Calculated properties

## gaseous RhBr⁺, cation of: rhodium monobromide
ωB97M-V//ωB97X-D3(BJ) results
ground-state 2S + 1 value: 4

## gaseous SiCl(OSiH3), name: chloro(siloxo)silicon
ωB97M-V//ωB97X-D3(BJ) results
ground-state 2S + 1 value: 1